Computed values

Compound & Symmetry & System & Method & Result \\
\hline
La2Hf2O5Se2 & I4/mmm & (101) surface, 4.0 Å film & MACE-MPA-0 (machine-learned potential) & surface energy 0.8 J/m2 \\
Al9BaPd2 & P6/mmm, hexagonal & - & TM & density of states within about 0.4 eV of the Fermi level 0.355 states/eV per atom \\